- amorphous Co55B30P9Sc6: DFT-r2SCAN (remark: a learned potential made the glass; the density missed its lab check) mean coordination by solid-angle shells 11.190, mean bond length by solid-angle shells 2.371 Å
- α-quartz GeO$_2$ (P3$_1$21), Ge self-interstitial: r²SCAN with HSE06 band edges (remark: further charges may be stable) mean phonon energy ħω for electron capture at q = +4 37 meV, lower-bound estimate of the Huang–Rhys parameter S for electron trapping in charge state +4 29.5, classical barrier for nonradiative electron capture in the +4 charge state 1.80 eV
- Ga1 Ir1 (C2/m), 193Ir Mössbauer resonance: DFT-r2SCAN electric quadrupole splitting at the iridium nucleus 0.51 mm/s, electric field gradient V$_{zz}$ at Ir 3.28 ×10²¹ V/m², Ir quadrupolar asymmetry parameter η$_Q$ 0.03
- Co1 Pt3 V2 (Cmmm): DFT-r2SCAN magnitude of e²qQ/h at the Co site 10.3 MHz, highest ν$_{NQR}$(Co) 2.15 MHz
- Cr1 P1 Zr1 (P4/nmm): r²SCAN+SOC local orbital moment on Cr for spin quantisation along the c axis -0.006 μ_B, local orbital moment on Cr for spin quantisation along the a axis -0.005 μ_B
- ZnC4O4·2H2O (C2/c), holes: HSE06+SOC (remark: The holes are so heavy that they may hop rather than move in bands, which the calculation assumes) Seebeck coefficient at 900 K and a carrier concentration of 1e+18 cm⁻³ 836 μV/K, Seebeck coefficient at 900 K and a carrier concentration of 1e+19 cm⁻³ 638 μV/K, Seebeck coefficient at 900 K and a carrier concentration of 1e+20 cm⁻³ 440 μV/K, Seebeck coefficient at 900 K and a carrier concentration of 1e+21 cm⁻³ 242 μV/K
- C2/m Al2O3(100) on Fd-3m C(100): r²SCAN+rVV10 with HSE06 band edges valence band offset ΔE$_v$ (positive if lower in the substrate) -1.57 eV, conduction band offset ΔE$_c$ (positive if lower in the substrate) -0.23 eV [measured: the interface of C with Al2O3: valence band offset 3.9 eV (in size, film, 150 C ALD Al2O3 on NO2-adsorbed hydrogen-terminated diamond, XPS); the interface of C with Al2O3 (amorphous): conduction band offset 1.78 eV (C's edge is the higher, from valence offset and gaps; ALD film on H-terminated diamond, XPS)]
- open-framework Si (Si24), substitutional Al, 8f site, fractional coordinates 0, 0.43, 0.16: r²SCAN with HSE06 band edges (0/1-) defect level above the top of the valence band 0.03 eV [measured: Si (Fd-3m): defect level above the valence band 0.072 eV (for Al, acceptor, shallow)]
- NiAs-type MnTe: r²SCAN+SOC local orbital moment on Mn for spin quantisation along the c axis 0.030 μ_B, local orbital moment on Mn for spin quantisation along the a axis 0.031 μ_B
- Ir1 Pd2 Pt3 (C2/m): DFT-r2SCAN electric field gradient V$_{zz}$ at Ir -2.91 ×10²¹ V/m², Ir quadrupolar asymmetry parameter η$_Q$ 0.04, magnitude of e²qQ/h at the Ir site 57.4 MHz, highest ν$_{NQR}$(Ir) 28.7 MHz
- Ir1 Sn1 Ti1 (Pnma): DFT-r2SCAN electric field gradient V$_{zz}$ at Ir 10.1 ×10²¹ V/m², Ir quadrupolar asymmetry parameter η$_Q$ 0.93
- In1 La3 O6 (Cmc2$_1$), Ni incorporated on the In sublattice: r²SCAN with HSE06 band edges number of singly occupied orbitals in the +3 charge state 0.00
- M'-LuTaO4 (P2/c), W on Ta's site, in the growth that favours it most: r²SCAN with HSE06 band edges formation energy with the Fermi level at midgap -0.62 eV
- Br5 Hg1 K2 Tl1 (Cmc2$_1$): r²SCAN+rVV10 electric field gradient V$_{zz}$ at Hg -17.3 ×10²¹ V/m², Hg quadrupolar asymmetry parameter η$_Q$ 0.25, magnitude of e²qQ/h at the Hg site 162 MHz, highest ν$_{NQR}$(Hg) 82.0 MHz
- Mn2RuGe (F-43m): r²SCAN+SOC Ru orbital magnetic moment (spin quantization axis along [1 $\bar{1}$ 1]) -0.012 μ_B, Ge orbital magnetic moment (spin quantization axis along [1 $\bar{1}$ 1]) -0.002 μ_B, Ru orbital magnetic moment (spin quantization axis along [110]) 0.010 μ_B, Ge orbital magnetic moment (spin quantization axis along [110]) 0.002 μ_B
- In8 Ir1 Sr2 (P4/mmm): DFT-r2SCAN magnitude of e²qQ/h at the Ir site 11.6 MHz, highest ν$_{NQR}$(Ir) 5.80 MHz
- ordered Hf$_{0.875}$Zr$_{0.125}$O$_2$ (P$\bar{1}$), Fe incorporated on the Hf sublattice, 2i site at (0.33, 0.59, 0.47), under the growth conditions most favorable for the defect: r²SCAN with HSE06 band edges (remark: further charges may be stable) formation energy with the Fermi level at midgap 0.46 eV
- rutile TiO2 (P42/mnm), interstitial B: r²SCAN with HSE06 band edges (remark: further charges may be stable) (3+/2+) defect level above the top of the valence band 3.27 eV, (3+/2+) defect level below the bottom of the conduction band 0.12 eV
- clinopyroxene MgGeO3 (C2/c), neutral Ge vacancy, Ge-rich: DFT-r2SCAN energy of formation 8.93 eV
- Hg1 O1 Tl1 (C2/m): r²SCAN+rVV10 electric field gradient V$_{zz}$ at Hg -73.7 ×10²¹ V/m², Hg quadrupolar asymmetry parameter η$_Q$ 0.05, magnitude of e²qQ/h at the Hg site 690 MHz, highest ν$_{NQR}$(Hg) 345 MHz
- Cl1 La1 O4 S1 (P2$_1$/c), at a temperature of 300 K: DFT-r2SCAN lattice thermal conductivity (κ$_l$) along [100] 1.1 W/(m K), lattice thermal conductivity along the b axis 1.0 W/(m K), κ$_{ph}$ ∥ c 0.91 W/(m K)
- Br2 Cs2 F4 Se1 (I4/mmm): r²SCAN+rVV10 shifted to the HSE06 gap refractive index n (λ = 589 nm) 2.91
- Ga1 O8 Pt3 (R$\bar{3}$m): DFT-HSE06 computed band gap E$_g$ 0.17 eV
- Ir1 Ni6 V2 (C2/m), 193Ir Mössbauer resonance: DFT-r2SCAN electric quadrupole splitting at the iridium nucleus -3.31 mm/s, electric field gradient V$_{zz}$ at Ir -21.3 ×10²¹ V/m², Ir quadrupolar asymmetry parameter η$_Q$ 0.22
- NiCu2Au4 (I4/mmm), 197Au Mössbauer spectrum: DFT-r2SCAN electric quadrupole splitting at the gold nucleus 1.74 mm/s, electric field gradient V$_{zz}$ at Au 16.3 ×10²¹ V/m², Au quadrupolar asymmetry parameter η$_Q$ 0.14
- β-Mn$_3$Al$_9$Si: r²SCAN+SOC magnetic anisotropy constant K -0.22 MJ/m³, MAE -0.084 meV per magnetic atom
- AgZn2F5 (Cmcm): r²SCAN+SOC intrinsic thermopower at 900 K -842 μV/K
- type-II clathrate Ge, substitutional As, 8a position with (x, y, z) = (0.12, 0.12, 0.12): r²SCAN with HSE06 band edges (remark: further charges may be stable) (1+/0) defect level above the top of the valence band 1.40 eV, (1+/0) defect level below the bottom of the conduction band 0.02 eV [measured: Ge (diamond, Fd-3m): defect level below the conduction band 0.014 eV (for As, donor); Ge (phase not stated): defect level below the conduction band 0.014 eV (for As, 4.2 K, donor, optical ionisation energy, infrared absorption)]
- sapphire (Al$_2$O$_3$), complex formed by Cl incorporated on the O sublattice and Hf incorporated on the Al sublattice: PBE0 complex binding energy for ($\mathrm{Cl_{O}}$–$\mathrm{Hf_{Al}}$)$^{2+}$ formed from $\mathrm{Cl_{O}}^{1+}$ + $\mathrm{Hf_{Al}}^{1+}$ (positive means attraction) -0.48 eV, complex binding energy for ($\mathrm{Cl_{O}}$–$\mathrm{Hf_{Al}}$)$^{1+}$ formed from $\mathrm{Cl_{O}}^{1+}$ + $\mathrm{Hf_{Al}}^{0}$ (positive means attraction) 0.28 eV
- Cs1 Na1 O4 Os1 (I$\bar{4}$), 189Os Mössbauer resonance: DFT-r2SCAN quadrupole coupling eQV_zz at the Os site 14.01 mm/s, electric field gradient V$_{zz}$ at Os 19.7 ×10²¹ V/m², Os quadrupolar asymmetry parameter η$_Q$ 0.00
- BaHf2O5 (C2/m), N on O's site, site 4i at 0.24 0 0.9, in the growth that favours it most: r²SCAN with HSE06 band edges (remark: further charges may be stable) formation energy with the Fermi level at midgap 0.48 eV
- Ag1 Fe1 O4 (P$\bar{1}$): r²SCAN+U net magnetic moment μ 0.00 Bohr magnetons per atom